Calculated properties

Within vdW-DF, an antifluorite lithium sulphide(110) slab (Fm-3m) (16.0 Å film) (remark: doubtful: it includes the strain energy of another functional's geometry) is found to have a surface energy of 0.67 J/m². Within HSE06 hybrid DFT, the (010) surface of YZr5N6 (C2/m) (14.6 Å film) (remark: doubtful: it includes the strain energy of another functional's geometry) is found to have a surface energy of 3.01 J/m². a hexagonal TiMnGaC(10-10) slab (P6₃mc) (10.2 Å film) was studied in DFT (PBEsol), where its surface energy equals 2.68 J/m². The (100) surface of TiIrCoGe (I-4m2) (5.8 Å film) was studied in mBEEF (remark: doubtful: it includes the strain energy of another functional's geometry), where its surface energy equals 2.45 J/m². a cubic Ag₃ZnIn₈(111) slab (Pm-3m) (3.8 Å film) was studied in HSE06 hybrid DFT (remark: doubtful: it includes the strain energy of another functional's geometry), where its surface energy equals 0.49 J/m². Within PET-OMat-S+D3(BJ) (machine-learned potential), the (100) surface of Cs2CdAsH (P21/m) (14.5 Å film) is found to have a surface energy of 0.16 J/m². Within HSE03, a trigonal Mg₂Pd₃Sn(10-10) slab (P-3m1) (11.7 Å film) (remark: doubtful: it includes the strain energy of another functional's geometry) is found to have a surface energy of 1.13 J/m². Within HSE06 hybrid DFT, a monoclinic Ca₂PbSnO₆(010) slab (P2₁/c) (11.6 Å film) is found to have a surface energy of 1.17 J/m². a tetragonal YbAg₂Si₂(100) slab (I4/mmm) (4.1 Å film) was studied in HISS (remark: doubtful: it includes the strain energy of another functional's geometry), where its surface energy equals 1.18 J/m². The (11-20) surface of CaHgO2 (P63/mmc) (7.1 Å film) was studied in HISS (remark: doubtful: it includes the strain energy of another functional's geometry), where its surface energy equals 0.60 J/m². a monoclinic Ge₁₁C(100) slab (C2) (12.2 Å film) was studied in DFT (PBEsol), where its surface energy equals 0.69 J/m². The (11-20) surface of PbSn2Se2Te (P3m1) (4.3 Å film) was studied in r2SCAN meta-GGA, where its surface energy equals 0.16 J/m².